orthorhombic Ti2HfSe4 (Pnnm, orthorhombic)
functional: r²SCAN+rVV10
heat of formation: -1.32 eV per atom

triclinic RhAg2CO2F6 (P-1, triclinic)
functional: r²SCANh
heat of formation: -1.50 eV per atom

arsenopyrite-type FeAsTe
functional: r2SCAN meta-GGA
heat of formation: -0.12 eV per atom

tetragonal AlMnSi (P4/nmm, tetragonal)
functional: r2SCAN meta-GGA
heat of formation: -0.32 eV per atom